* Sr2Al2Si2PN5 in P1: vdW-DF3-opt1 (remark: doubtful: it includes the strain energy of another functional's geometry) energy of mixing from SrAlSiN3 and SrAlSiP3 in the P21 structure 96.06 meV/atom